First-principles data

Calculations on C substituting for Si at the coincidence interface of C54 TiSi$_{2}$(001) with bcc Ta(110) (substituting on the most open Si site, one solute atom per 1.18 nm², matched at 6:15 surface cells, rotated by 10.7°, Ta strained by 1.6% and 0.2%, with a the shortest axis and c the longest) with r2SCAN meta-GGA (remark: not checked against measurements; an idealized interface, with no sites tried inside the Ta; a lower, rearranged form isn't counted) yield a segregation energy from its most stable form, off the lattice sites beside an empty Si site, in bulk TiSi2 (negative if bound) of -1.50 eV.